{"compound": "Cd₃SSe₂", "space_group": "P3m1", "system": "Sb_Cd center (site 6 of 6), site fraction 1/18", "method": "PBEsol", "remark": "doubtful: the moment doesn't fit the electron count, so bands are partly filled on this k-mesh", "total magnetic moment per cell [μB]": 0.778, "largest atomic spin magnetic moment [μB]": 0.164}
{"compound": "B₂NP", "space_group": "R3m", "system": "Vac_P⁰ center, calculated in a cell of 52 atoms", "method": "PBEsol", "remark": "doubtful", "total magnetic moment per cell [μB]": 0.999}
{"compound": "WMo3Se8", "space_group": "P-6m2", "system": "Nb substituting for Mo (site 1 of 2), 1 in 9", "method": "PBEsol", "remark": "doubtful", "total magnetic moment per cell [μB]": 0.223, "largest atomic spin magnetic moment [μB]": 0.063}
{"compound": "PbLi₄Se₂I₂", "space_group": "P4/mmm", "system": "S_I center (8-fold site), 25% S substitution", "method": "PBE", "total magnetic moment per cell [μB]": 1, "largest atomic spin magnetic moment [μB]": 0.088}
{"compound": "Ba3In2O5F2", "space_group": "I4/mmm", "system": "Ti substituting for In, 1 in 4", "method": "r2SCAN", "remark": "doubtful: the moment doesn't fit the electron count, so bands are partly filled on this k-mesh", "total magnetic moment per cell [μB]": 0.638, "largest atomic spin magnetic moment [μB]": 0.193}
{"compound": "InAl2P3", "space_group": "P3m1", "system": "neutral P vacancy (next to 3 Al and 1 In), under -2.4% of biaxial strain in the (0001) plane ({111} on the underlying cubic axes), 24-atom cell", "method": "r2SCAN+D3(BJ)-ATM", "remark": "doubtful", "total magnetic moment per cell [μB]": 0.125, "largest atomic spin magnetic moment [μB]": 0.009}
{"compound": "Pb₂GeS₄", "space_group": "P2₁/c", "system": "Vac_Pb⁰ center (5-fold site), calculated in a cell of 28 atoms", "method": "PBE", "remark": "doubtful: the moment doesn't fit the electron count, so bands are partly filled on this k-mesh", "total magnetic moment per cell [μB]": 1.054, "largest atomic spin magnetic moment [μB]": 0.218}
{"compound": "CSiO₄", "space_group": "I4₁md", "system": "As_O center (1-fold site), site fraction 1/16", "method": "PBEsol", "total magnetic moment per cell [μB]": 0.997, "largest atomic spin magnetic moment [μB]": 0.264}
{"compound": "MgGeN₂", "space_group": "P3m1", "system": "Vac_Ge⁰ center, +2% biaxial strain in the (0001) plane of the ordered structure, 36-atom supercell", "method": "PBEsol", "total magnetic moment per cell [μB]": 3.999, "largest atomic spin magnetic moment [μB]": 0.920}
{"compound": "Ga2AlP2As", "space_group": "P3m1", "system": "Ge substituting for P (next to 3 Al and 1 Ga), 1 in 8", "method": "HSE06", "remark": "doubtful", "total magnetic moment per cell [μB]": 0.000, "largest atomic spin magnetic moment [μB]": 0.000}
{"compound": "BaTiO3", "space_group": "Pm-3m", "system": "V substituting for Ti, 25% V", "method": "PBE0", "remark": "doubtful", "total magnetic moment per cell [μB]": 0.500, "largest atomic spin magnetic moment [μB]": 0.461}
{"compound": "Ag2BrI", "space_group": "R3m", "system": "S substituting for Br, 1 in 7", "method": "LDA", "remark": "doubtful", "total magnetic moment per cell [μB]": 0.000, "largest atomic spin magnetic moment [μB]": 0.000}
{"compound": "β-Ge₃N₄", "system": "Al_Ge center, site fraction 1/12", "method": "PBE", "remark": "doubtful", "total magnetic moment per cell [μB]": 0.176, "largest atomic spin magnetic moment [μB]": 0.150}
{"compound": "ordered Ge₁.₅Si₁.₅N₄", "space_group": "C2", "system": "Vac_N⁰ center (site 2 of 4), calculated in a cell of 28 atoms", "method": "PBE", "total magnetic moment per cell [μB]": 0.999, "largest atomic spin magnetic moment [μB]": 0.236}
{"compound": "LaYAl2O6", "space_group": "R32", "system": "Si substituting for Al, 1 in 8", "method": "HSE06+D3(BJ)-ATM", "remark": "doubtful", "total magnetic moment per cell [μB]": 0.250, "largest atomic spin magnetic moment [μB]": 0.015}
{"compound": "ordered In₀.₅Al₀.₅N", "space_group": "Pmn2₁", "system": "Vac_In⁰ center, calculated in a cell of 32 atoms", "method": "PBE", "remark": "doubtful: the moment doesn't fit the electron count, so bands are partly filled on this k-mesh", "total magnetic moment per cell [μB]": 2.25, "largest atomic spin magnetic moment [μB]": 0.465}
{"compound": "Ga2Al4PAs5", "space_group": "P3m1", "system": "Be substituting for Al (site 1 of 4), 25% Be", "method": "r2SCAN+D3(BJ)", "remark": "doubtful", "total magnetic moment per cell [μB]": 0.000, "largest atomic spin magnetic moment [μB]": 0.000}
{"compound": "AlIn₂N₃", "space_group": "P3m1", "system": "Hg_Al center, site fraction 1/4", "method": "r2SCAN+rVV10", "total magnetic moment per cell [μB]": 1, "largest atomic spin magnetic moment [μB]": 0.384}
{"compound": "ordered LaTa₀.₅Nb₀.₅O₄", "space_group": "P2", "system": "Taᵢ⁰ center, calculated in a cell of 24 atoms", "method": "mBJ", "total magnetic moment per cell [μB]": 1, "largest atomic spin magnetic moment [μB]": 0.539}
{"compound": "TaS₂", "system": "Vac_S⁰ center in a sheet, with +4% equibiaxial in-plane strain applied to a 36-atom cell", "method": "PBEsol", "remark": "doubtful: the moment doesn't fit the electron count, so bands are partly filled on this k-mesh", "total magnetic moment per cell [μB]": 1.168, "largest atomic spin magnetic moment [μB]": 0.085}
{"compound": "GeSi₅", "space_group": "P3m1", "system": "In_Si center (site 4 of 10), 10% In substitution", "method": "PBE", "remark": "doubtful", "total magnetic moment per cell [μB]": 0.316, "largest atomic spin magnetic moment [μB]": 0.085}
{"compound": "α-quartz SiO₂", "space_group": "P3₂21", "system": "N_O center, site fraction 1/18", "method": "LDA", "total magnetic moment per cell [μB]": 1, "largest atomic spin magnetic moment [μB]": 0.527}
{"compound": "orthorhombic GaLiS₂", "system": "Li_S⁰ center (site 1 of 2), calculated in a cell of 32 atoms", "method": "LDA", "total magnetic moment per cell [μB]": 1, "largest atomic spin magnetic moment [μB]": 0.228}
{"compound": "SbInSe₂Te", "space_group": "R3m", "system": "Se_Sb⁰ center, calculated in a cell of 35 atoms", "method": "PBE+D3(BJ)", "remark": "doubtful", "total magnetic moment per cell [μB]": 0.455, "largest atomic spin magnetic moment [μB]": 0.066}